Formula & Space group & System & Theory & Remark & Result \\
\hline
rhombohedral Ga2AlBAs4 (11-20) surface & R3m & 9.6 Å film & BEEF-vdW & - & electron affinity 4.46 eV \\
CaMgO2 & - & (010)-cut slab, about 9 Å thick, with Cd for the outermost Mg & PBEsol & - & electron affinity 1.84 eV \\
tetragonal Ba2Nb5O9 & P4/mmm & Ca_Ba, 1 in 4 & r2SCAN & - & substitution energy E_sub 0.93 eV \\
monoclinic AgAuCuSn (100) surface & P2_1/m & 10.2 Å film & r2SCAN & doubtful & electronic density of states near the Fermi level (within about 0.2 eV) 0.388 states/eV per atom \\
monoclinic Ba4GeTeI2 & P2/m & Sb_Ge, 1 in 4 & PBEsol & - & substitution energy E_sub -1.55 eV \\
cubic NaBa4B3N6 & Im-3m & P_N, 1 in 12 & HSE06 & - & theoretical largest energy gap near the Fermi level 3.102 eV; theoretical highest occupied to lowest unoccupied eigenvalue gap 3.102 eV \\
rhombohedral Ir4Sb4Te3S & R3 & - & r2SCAN & - & reciprocal of the direction-averaged inverse hole effective mass 0.309 m_e; mixing energy relative to IrSbTe and IrSbS in the P213 structure 46.86 meV atom⁻¹ \\
scheelite-type ScVO4 & I41/a & Sn substituting for V, 1 in 10 & PBEsol & - & net magnetic moment of the simulation cell (spin only) 0.974 μ_B; maximum spin magnetic moment on a single atom 0.070 μ_B \\
CaMg3Zn & P21/m & - & r2SCAN & - & a-axis lattice constant 7.300 Å; length of lattice vector b 4.267 Å; length of lattice vector c 8.159 Å; theoretical density 2.422 g/cm^3; ⟨dNN⟩ 2.843 Å; β (conventional cell) 105.8 ° \\
tetragonal Na5LaW4O16 & I4_1/a & Cd_Na (6-fold site), 1 in 10 & PBEsol & - & theoretical largest energy gap near the Fermi level 3.458 eV; theoretical highest occupied to lowest unoccupied eigenvalue gap 0.259 eV \\
rhombohedral Na2ScAgF6 & R3 & V_Na^{0} (site 2 of 2), 30-atom cell, from the pure elements & HSE06 & doubtful: it includes the strain energy of another functional's geometry & formation energy 4.93 eV \\
Sc2SbS & R3m & (11-20) surface, 7.4 Å film & HSEsol & doubtful: it includes the strain energy of another functional's geometry & γ_surf 1.04 J/m2 \\
orthorhombic Fe5Co6Al & Immm & - & PET-OMat-S (machine-learned potential) & - & Voigt–Reuss–Hill shear modulus 85.70 GPa; Hill-averaged Young's modulus 222.2 GPa; νH 0.296; vL (polycrystal) 6.126 km s⁻¹; polycrystalline transverse sound velocity 3.295 km s⁻¹; elastic-constant Debye temperature TD 484.3 K \\
rhombohedral Nb3V3IrAu & R3 & - & SOGGA & - & enthalpy of formation -0.26 eV per atom \\
tetragonal LaAu3In4 & P4/mmm & In_i^{0}, 32-atom cell & r2SCAN & - & electronic density of states near the Fermi level (within about 0.4 eV) 0.343 states/eV per atom \\
BaSrPdAg & F-43m & neutral Sr vacancy, 32-atom cell & LDA & - & electronic density of states near the Fermi level (within about 0.4 eV) 0.463 states/eV per atom \\
triclinic W2TiMoTe8 & P1 & - & SOGGA & - & electronic density of states near the Fermi level (within about 0.4 eV) 0.488 states/eV per atom \\
Cr2Te2BrI & - & Ti substituting for Cr (next to 2 Br and 4 Te) in a sheet, 1 in 12 & r2SCAN & - & electronic density of states near the Fermi level (within about 0.4 eV) 0.208 states/eV per atom; electron spin polarization in an energy window around EF 70.45 %; net magnetic moment of the simulation cell (spin only) 34.25 μ_B; maximum spin magnetic moment on a single atom 3.332 μ_B \\
triclinic TiGa & P-1 & H_i^{0}, 32-atom cell, Ti-rich & LDA & doubtful: it includes the strain energy of another functional's geometry & formation energy -0.87 eV \\
Ta2Pd & Fmmm & - & optB88-vdW & - & electronic density of states near the Fermi level (within about 0.2 eV) 0.757 states/eV per atom; average Fermi velocity 4.595 10⁵ m/s \\
trigonal Sc3Pd2Cu & P-3m1 & Zr_Sc (next to 1 Cu and 7 Pd), 1 in 18 & PBEsol & - & electronic density of states near the Fermi level (within about 0.4 eV) 0.780 states/eV per atom \\
tetragonal YSc2In2N5 (110) surface & I4/mmm & 7.0 Å film & PBEsol & - & γ_surf 1.00 J/m2 \\
hexagonal Li2IrSi3 (10-10) surface & P6_3/mmc & 4.3 Å film & r2SCAN & - & ⟨dNN⟩ 2.537 Å; film thickness (nucleus to nucleus) 3.311 Å; closest atom–atom distance 2.400 Å \\
tetragonal AgZnAsO4 & I-4 & - & HISS+SOC & - & theoretical electronic band gap 3.66 eV \\